Q: What does DFT-HSE06 give for the Si_2O≡Si• dangling bond with added SH, near the HfSiO₄/Si(001) interface (depth 0.6 Å in the Si, lower (001) face against HfSiO₄, interface 2) (remark: one site in one model; shallow levels aren't counted; a lower structure may be missing)?
A: The single stable charge state over the full range of EF in the Si gap is 0.00 e.

Q: What does RPBE give for Zr (P6₃/mmc)?
A: The cell length a is 3.262 Å and the length of lattice vector c is 5.205 Å.

Q: What does DFT-r2SCAN give for a Ga atom (with a share of the trapped electrons; neighbours O at 1.84, 1.96 and 1.97 Å; nearest metal Zn at 2.44 Å; 1.64 Å from the defect) at an O vacancy holding one H (charge -1; as H on metal; the missing O was bonded to 2 Ga and 2 Zn; nearest metals Ga at 1.6 Å, Zn at 1.7 Å, Zn at 2.0 Å, Ga at 2.5 Å and Zn at 3.4 Å) in amorphous InGaZnO₄ cooled from the melt at 3 K/ps (remark: not checked against measurements; a learned potential made the glass; it may ionize in a larger cell; metals trap two of the electrons, and in HSE06 such forms are almost never as stable as charge +1; without the cell's charged background, about 0.2 eV higher per unit of positive charge; with the core hole its sign may differ)?
A: The initial-state gallium 1s core-electron binding energy minus its mean value in the film without defects is -0.20 eV and the initial-state contribution to the Ga 1s binding energy shift, referenced to the same atom with no defect present is -0.23 eV.

Q: What does TASK give for C_O with added F near the a-Al₂O₃/a-InGaZnO₄ interface (within non-crystalline InGaZnO₄, 1.2 Å from interface no. 1) (remark: one site in one model; shallow levels aren't counted; a nearby site is lower; a lower state of another sort isn't counted; includes a wider rearrangement of the stack; its depth differs with its charge)?
A: The q(EF = E_VBM), a-InGaZnO₄ is 5 e and the defect charge state with the Fermi level at the conduction band edge of amorphous InGaZnO₄ is -1 e.

Task: estimate the rev-vdW-DF2 result for H adatom on Si-terminated RhSi(011) (MnP type, b < a < c setting) with 10.1 F nm⁻² preadsorbed (in-plane cell area 1.58 nm²) (remark: the surface itself rearranges; the layer rearranges into a lower form than its reference; the layer has a lower arrangement that the search missed; may include a further rebuilding of the surface).
Answer: Bader charge on the adsorbate (net) -0.10 e, change in work function due to adsorption -0.01 eV and largest harmonic frequency of the adsorbed species 1389 cm^-1

Q: What does r²SCAN+rVV10 on rescaled r²SCAN geometries give for interstitial N (Nᵢ) in Ag (Fm-3m) (ground-state site, N–Ag coordination number 6, nitrogen uptake from NH₃ with H₂ evolution) (remark: the same calculation in r2SCAN missed its lab check on heats of solution)?
A: The dissolution energy neglecting zero-point vibrations is 4.05 eV and the solution energy including r2SCAN zero-point energy is 3.60 eV.

Q: What does RPBE//rev-vdW-DF2 give for the reaction Al(CH3CH(CH2)CH3)(hfac)* → Al(CH3CH(CH2)CH3)* + hfac* on Al/Cu-terminated θ-CuAl2(101) (hfac: hexafluoroacetylacetonate) (remark: this method puts whole depositions too far uphill; the surface itself rearranges)?
A: The ΔEr (each adsorbed species calculated separately) is 1.03 eV.

Task: estimate the RPBE//rev-vdW-DF2 result for OH* on hfac-precovered Ir(111) (1.9 hfac/nm²) (1.61 nm² cell, hfac: hexafluoroacetylacetonate) (remark: the same calculation in rev-vdW-DF2 missed its lab check on clean surfaces; the layer rearranges into a higher form than its reference, and a lower one may exist).
Answer: energy of formation from H₂O(g) and H₂(g) 0.92 eV